Within ωB97M-V/SMD//B3LYP-D4 with no outer waters, aqueous [Cd(H3SiO4)(H2O)5]⁺ (octahedral, singlet, ligand bound by 1 O, protonated at O ×3; ligand, in any protonation state: silicate) is found to have a WBI(Cd–O_ligand) of 0.17, a minimum cadmium–water Wiberg bond index of 0.09 and a highest Wiberg bond index (WBI) between Cd and a coordinated water molecule of 0.10.
[Cd(NO3)(H2O)5]⁺(aq) (distorted pentagonal bipyramidal, singlet, ligand bound by 2 O; ligand, in any protonation state: nitrate) was studied in ωB97M-V/SMD//B3LYP-D4 with no outer waters, where its WBI(Cd–O_ligand) equals 0.07, its minimum cadmium–water Wiberg bond index equals 0.09 and its highest Wiberg bond index (WBI) between Cd and a coordinated water molecule equals 0.11.